Simulation summary

At the RPBE ΔSCF on r2SCAN+rVV10 geometries level, a surface Ta atom (bonded to 5 N, and to Si of the adsorbate; 0.6 Å below the adsorbate-free surface's top heavy atom) beside intact adsorbed SiCl4 on distorted, bare (100) slab of cubic TaN (adsorbed at a surface density of 0.65 × 10¹⁴ per cm²) (remark: its lab check passed, but had no case like this; the thin slab distorts; the surface is metastable, as it has a lower form; partly dissociated, with a bond stretched by over 18%; the slab is probably too thin, so it may be 0.4 eV off; at best metastable, as a reacted form is lower) shows a Ta 4f7/2 core-level shift with respect to the substrate line of -0.19 eV.